First-principles data

Formula	Space group	Theory	Result
Sn3Pd2CoMg3	P-62m, no. 189	r2SCAN	plasma energy 3.67 eV; RMS Fermi velocity 5.44 ×10⁵ m/s; ρ0λ product 21.1 ×10⁻¹⁶ Ω m²; plasma frequency along the direction where it is lowest 3.43 eV; maximum plasma frequency 4.10 eV; resistivity–mean free path product along the best axis 17.4 ×10⁻¹⁶ Ω m²
MoZrO4	I41/amd, no. 141	r2SCAN+U shifted to the HSE06 gap	long-wavelength refractive index 2.43; electronic dielectric constant 5.92; n at 589 nm 2.52; Δn (long-wavelength limit) 0.014; optical birefringence at 589 nm 0.019; Abbe value 22